According to GGA-PBE, Pd_Ru in Co3GeRuSi3 (R3, #146) (substituted fraction x = 1/4) has an energy of substitution of 0.38 eV.
According to GGA-PBEsol, the (110) surface of Ti2HgSn (Pmmm) (9.7 Å film) has a density of states within about 0.2 eV of the Fermi energy of 1.028 states/eV per atom.
According to PET-MAD-S 1.6 (machine-learned potential), PtSi2Ti (Pmn2_1, #31) has a lowest ω_opt(Γ) (< 0 if imaginary) of 95.79 1/cm.
At the PBE+D3(BJ) level, an atomically thin sheet of Ga2SeTe (R3m, #160) (number of layers: 1) (remark: doubtful) shows a CBM depth below vacuum of 3.81 eV.
According to GGA-PBEsol, half-Heusler NiSiTi has a calculated lowest direct band-gap energy E_dir of 1.286 eV.
At the MACE-MPA-0 (machine-learned potential) level, AlC2GaMn6 (Fm-3m, #225) shows a G_H of 95.46 GPa, a Young's modulus (Voigt–Reuss–Hill average) of 239.8 GPa, a highest zone-center phonon frequency of the computed cell of 609.7 1/cm, a ΔE_mix vs. Pm-3m Mn3AlC and Pm-3m Mn3GaC of 4.871 meV atom⁻¹, a Voigt-Reuss-Hill Poisson ratio ν_VRH of 0.256 and a longitudinal wave velocity of the polycrystalline aggregate of 6.672 km s⁻¹.
According to GGA-PBEsol, AsB5P7Sc3 (Pm, #6) has a ρ of 3.348 g/cm³, a mean NN distance of 2.052 Å, a unit-cell parameter a of 5.472 Å, a unit cell dimension b of 3.255 Å, a lattice constant c of 13.55 Å and a β angle of the conventional unit cell of 98.90 °.
At the SevenNet-0 (machine-learned potential) level, rock-salt GaN (Fm-3m) shows a formation enthalpy of -0.10 eV per atom. As measured, GaN (P63mc) has a formation enthalpy of -37.7 kcal/mol (N2 equilibrium pressure).
According to PET-OMat-S+D3(BJ) (machine-learned potential), In2SSe (P-3m1, #164) (remark: without LO-TO splitting) has an ω_max(Γ) of 276 1/cm.
At the GGA-PBEsol level, GeN4SiSn (P2_1/m, #11) shows a ΔE_mix vs. P21/m Si2GeN4 and P21/m Sn2GeN4 of 38.11 meV atom⁻¹.
At the rev-vdW-DF2 level, a sheet of MnGeCl6 (R3) (2 layers) shows a magnetic moment of 0.62 μ_B/atom.
According to GGA-PBE, Fe_Mo (site 1 of 2) in C2MoSi (P3m1, #156) (substituted fraction x = 1/8) has a density of states within about 0.4 eV of the Fermi energy of 0.394 states/eV per atom.
According to PET-OMat-S (machine-learned potential), GaTaTe4 (P2/m, #10) (remark: doubtful: it includes the strain energy of another functional's geometry) has a formation enthalpy of -0.19 eV per atom.
According to PET-OMAD-S (machine-learned potential), the dhcp aluminium(0001) surface (P6_3/mmc, #194) (7.1 Å thick film) has a surface energy of 0.97 J/m2. In the lab, Al (Fm-3m) shows a mean surface energy of 0.98 J/m² (solid-vapor surface).
At the GGA-PBEsol level, the (001) surface of Ti4VCN4 (Immm) (14.9 Å film) shows a mean NN distance of 2.054 Å, a slab thickness d between the centres of the outermost atoms of 13.31 Å and a smallest interatomic separation of 1.952 Å.
At the r²SCAN level, C2TiV (P4/mmm, #123) shows a density of states within about 0.2 eV of the Fermi energy of 0.410 states/eV per atom and an average Fermi velocity of 4.582 10⁵ m/s.
At the LDA level, a neutral N vacancy (site 8 of 16) in Si9Ge3N16 (P1) (28-atom cell, from the pure elements) shows a defect formation energy of 6.01 eV.
At the GGA-PBEsol level, a neutral H interstitial in WO3 (Pm-3m) (32-atom cell) shows a calculated largest spacing between adjacent energy levels near the Fermi level of 0.237 eV and a calculated energy gap between occupied and unoccupied states of 0.015 eV. Measurements on WO3 (P21/c) find a band gap of 2.7 eV (n-type).
According to GGA-PBEsol, BrCl5Cs2Te (I4mm, #107) has an ε(0) of 7.8.
At the MACE-MPA-0 (machine-learned potential) level, CoCu2 (Fm-3m, #225) shows an average volume per atom of 14.6 Å^3/atom.
At the BLYP level, TaNbCN (P3m1) (remark: doubtful: it includes the strain energy of another functional's geometry) shows a formation enthalpy of -0.82 eV per atom.
According to MACE-MPA-0 (machine-learned potential), Na2TaNbO6 (R3) has an elastic stiffness c44 of 47.42 GPa, a highest zone-center phonon frequency of the computed cell of 906.0 1/cm, a Voigt-Reuss-Hill Poisson ratio ν_VRH of 0.278, a longitudinal wave velocity of the polycrystalline aggregate of 5.806 km s⁻¹, a shear sound speed (polycrystalline) of 3.219 km s⁻¹ and a θ_D from elastic constants of 461.1 K.
According to r²SCAN, Tl_Cs in CLYC (cesium lithium yttrium chloride) (substituted fraction x = 1/8) has a unit-cell parameter a of 10.46 Å, a doped-site bond distance d_avg, averaged over the 12 nearest neighbours of 3.660 Å and a relative change in volume per atom of -0.824 %.
According to GGA-PBE, BNbO4 (I4_1/amd, #141) has an ε(0) of 18.1.
According to GGA-PBEsol, the fluorite-type In2Pt(1 1 1) surface (3.7 Å thick film) has a mean NN distance of 2.718 Å, a slab thickness d between the centres of the outermost atoms of 1.568 Å and a smallest interatomic separation of 2.718 Å.
At the GGA-PBE level, the (11-20) surface of NiAuSn2 (P-3m1) (10.4 Å film) shows a surface energy of 0.82 J/m2.
According to GGA-PBE, S3SeTeZn5 (Imm2, #44) has a G_H of 28.84 GPa and a Young's modulus (Voigt–Reuss–Hill average) of 74.73 GPa.
At the r²SCAN level, Zn_Al (10-fold site) in Al11La3 (Immm, #71) (x_Zn = 9.09%) shows a unit-cell parameter a of 4.421 Å, a unit cell dimension b of 10.15 Å, a lattice constant c of 12.97 Å, a doped-site bond distance d_avg, averaged over the 10 nearest neighbours of 2.917 Å and a relative change in volume per atom of -0.723 %.
According to r²SCAN, Cd_i^× in BiBrCdO2 (P2_1/m, #11) (30-atom simulation cell, with respect to the elemental phases) (remark: doubtful: it includes the strain energy of another functional's geometry) has a defect formation energy of 2.33 eV.
At the GGA-PBEsol level, the PtRu2(0 0 1) surface (Immm, #71) (4.1 Å thick film) shows a work function Φ of 4.34 eV.
According to LDA, Cd2In2NO7Sc2 (R3m, #160) (dopants far apart) has a net spin magnetisation per cell of 1.998 Bohr magnetons and a highest spin moment of any atom of 0.463 Bohr magnetons.
According to GGA-PBEsol, V_Sn^× in vacancy-ordered double perovskite cesium hexachlorostannate(IV) (36-atom simulation cell, with respect to the elemental phases) (remark: doubtful: it includes the strain energy of another functional's geometry) has a defect formation energy of 6.79 eV.